Computed values

At the r2SCAN ΔSCF on r2SCAN+rVV10 geometries level, a surface Ti atom (bonded to 3 N, and to O of the adsorbate; 0.7 Å above the adsorbate-free surface's top heavy atom) beside reacted H2O2 (split into O (on Ti) and H2O (with no bond to the surface)) on TiN(111) slab capped by a complete layer of NH in place of the next N plane (θ = 1.08 nm⁻²) (remark: its lab check passed, but had no case like this; an idealized termination; its calibration, in a metal, may not carry over; other products may be lower) shows a core-level Ti 2p3/2 binding energy (from the Fermi level, calibrated to one measured line) of 455.38 eV.